With r²SCAN+rVV10, we obtain for adsorbed H₂S on the clean (001) surface of C54-TiSi₂ (coverage 0.64 per nm², intact) (remark: the thin slab distorts; the surface is metastable, as it has a lower form; at best metastable, as a reacted form is lower in r2SCAN+rVV10) an E_def,surf of 0.02 eV, an adsorbate distortion energy of 0.00 eV, an interaction term of the adsorption energy, with adsorbate and surface in their deformed geometries of -0.94 eV, a nonlocal correlation contribution to the adsorption energy (dispersion) of -0.17 eV, a ΔZPE_ads of 0.07 eV and a top harmonic vibrational wavenumber of the adsorbate of 2617 cm-1.